[HSE06] triclinic Mn3HgTe4 [P1, no. 1], -3% uniaxial strain along [010]: maximum local spin moment = 4.476 Bohr magnetons
[PBEsol] tetragonal AgAlSiO4 [I-4, no. 82] (remark: doubtful): hole effective mass (harmonic mean over directions) = 4.223 m_0
[PET-OMat-S (machine-learned potential)] Y2Co2In [Immm], on the lattice of Y2Ir2In (remark: without LO-TO splitting): ω_max(Γ) = 216 cm^-1
[PBEsol] SrSn2Se3 [P-3m1]: formation energy from the elements = -0.94 eV atom⁻¹
[PET-OMat-S (machine-learned potential)] hexagonal SrCuAg [P-6m2, no. 187]: formation energy from the elements = -0.17 eV atom⁻¹
[PBEsol] In4Al2AsBi5 [P3m1]: G_Hill = 18.62 GPa, E_VRH = 48.41 GPa, elastic stiffness coefficient c11 = 68.92 GPa, elastic stiffness coefficient c12 = 26.97 GPa, elastic stiffness coefficient c13 = 24.36 GPa, elastic stiffness coefficient c33 = 73.68 GPa
[GW (G0W0@r2SCAN)] CdPbTe2 [R3m]: calculated Eg^dir = 1.602 eV
[WC] Cr2Mn [Cmcm], -0.8% biaxial strain in the (010) plane: density of states N(E) averaged over approximately EF ± 0.2 eV = 1.230 states/eV per atom
[HISS] rhombohedral Mg2TiNbO6 [R3, no. 146]: mean atomic volume = 10.6 A^3/atom
[HSEsol] tetragonal VO (vanadium monoxide) [P4/nmm, no. 129], +1.5% shear strain between [100] and [001]: calculated band gap Eg = 0.00 eV
[vdW-DF] 2H-tungsten disulfide, +0.75% biaxial strain in the (0001) plane: energy relative to the unstrained structure = 1.689 meV atom⁻¹, average of the two in-plane principal stresses (tension taken as positive) = 1.796 GPa
[r2SCAN+SOC] Au3InSnBi [R3], +3.6% shear strain between [11-20] and [1-100]: calculated band gap Eg = 0.00 eV
[MACE-MPA-0 (machine-learned potential)] orthorhombic Mn2RhB2 [Cmmm, no. 65] (remark: doubtful: it relaxed to a cell whose proportions differ from the given one's by over 8%; without LO-TO splitting): ω_max(Γ) = 868 cm^-1
[PBEsol] Ti2Pd2GeSi [R3m]: formation energy from the elements = -0.69 eV atom⁻¹
[r²SCAN] orthorhombic Ru2RhNiAl4 [Pmm2, no. 25], -2% uniaxial strain along [100]: bulk resistivity at room temperature = 5.0 μΩ·cm
[r²SCAN] orthorhombic Sc2InN3 [Immm, no. 71], at 10 GPa: mean atomic volume = 11.4 A^3/atom
[LDA] orthorhombic AlInGa2O4F4 [Amm2, no. 38]: mixing enthalpy with respect to P3m1 AlGa3O4F4 and P3m1 AlIn3O4F4 = 23.06 meV atom⁻¹
[r²SCAN] tetragonal Pt3Cu [I4/mmm, no. 139]: formation energy from the elements = -0.10 eV atom⁻¹
[PET-MAD-S 1.6 (machine-learned potential)] rhombohedral BaAgCl6 [R-3m, no. 166]: G_Hill = 12.88 GPa, E_VRH = 33.63 GPa, elastic stiffness coefficient c11 = 35.31 GPa, elastic stiffness coefficient c12 = 18.48 GPa, elastic stiffness coefficient c13 = 25.05 GPa, elastic stiffness coefficient c33 = 70.00 GPa
[PBEsol] InAl5N4As2 [R3], +1.6% biaxial strain in the (0001) plane: calculated band gap Eg = 0.68 eV
[PBEsol] orthorhombic WVGe2Si2 [Amm2, no. 38]: lowest Γ-point phonon frequency excluding acoustic modes (imaginary reported as negative) = 137.4 cm^-1, electron-phonon coupling constant λ = 0.194, electron MFP at 300 K = 11.28 nm
[r2SCAN+SOC] orthorhombic Mo2CuB2 [Immm, no. 71]: density of states N(E) averaged over approximately EF ± 0.2 eV = 0.351 states/eV per atom
[HSE06] monoclinic MgAgAl4 [C2/m, no. 12], +2.4% biaxial strain in the (001) plane: lowest Γ-point phonon frequency excluding acoustic modes (imaginary reported as negative) = 65.08 cm^-1
[MACE-MPA-0 (machine-learned potential)] cubic ScPtCuZn [F-43m, no. 216]: formation energy from the elements = -0.62 eV atom⁻¹
[MACE-MPA-0 (machine-learned potential)] trigonal In2GaSb3 [P3m1, no. 156] (remark: without LO-TO splitting): ω_max(Γ) = 193 cm^-1
[PET-OMAD-S (machine-learned potential)] cubic MgScPtAu [F-43m, no. 216]: formation energy from the elements = -0.89 eV atom⁻¹
[PBEsol] cubic NbIrCu4 [F-43m, no. 216]: Hill-averaged Poisson ratio = 0.311, longitudinal acoustic velocity (polycrystalline average) = 5.484 km s⁻¹, shear sound speed (polycrystalline) = 2.873 km s⁻¹, ΘD (elastic) = 412.6 K
[MACE-MPA-0 (machine-learned potential)] tetragonal YCo2Ge2 [I4/mmm, no. 139], -1.5% biaxial strain in the (001) plane: lowest Γ-point phonon frequency excluding acoustic modes (imaginary reported as negative) = 103.4 cm^-1
[TASK] rhombohedral GeBi2Te4 [R-3m, no. 166], -3.6% uniaxial strain along [1-100], other dimensions held: calculated Eg^dir = 0.855 eV [expt.: unstrained GeBi2Te4 (R-3m): band gap = 0.18 eV]
[r2SCAN+SOC] rhombohedral Sr2MgAl [R3m, no. 160], on the lattice of Sr2MgZn: density of states N(E) averaged over approximately EF ± 0.2 eV = 0.926 states/eV per atom, mean Fermi velocity ⟨vF⟩ = 3.611 10⁵ m/s
[r2SCAN+rVV10] tetragonal SrCa2LaIr [P4/mmm, no. 123]: mean atomic volume = 36.5 A^3/atom
[r²SCAN] tetragonal KNa2SbO4 [I-42m, no. 121], on the lattice of RbNa2SbO4: calculated band gap Eg = 3.27 eV